compound; space group; functional; volume [Å³/atom]
MgNa2SnSe4; I-4; PBEsol; 28.7
BiInAu2Pt; P3m1; MACE-MPA-0 (machine-learned potential); 25.4
Fe3SrBa2O9; P-3m1; r²SCAN; 11.9
BaHfAsPO8; Cm; HSE06; 15.5
PbIn2Ca; P4/mmm; PBEsol; 26.2
NbS2 (niobium disulfide); P63/mmc; HSE06+D3(BJ); 17.6
Mo2TaHfO8; C2/m; PBEsol; 11.8
Mo2Nb3HfGe4; Amm2; r²SCAN; 16.5